Simulation summary

gold interstitial in amorphous W$_{50}$Si$_{20}$N$_{30}$, relaxed from the largest voids, mean over sites / PBEsol on r2SCAN geometries (remark: the same calculation in r2SCAN missed its lab check; a learned potential made the glass; single hops understate the barrier to diffusion) / lowest hopping barrier (single jump) 1.88 eV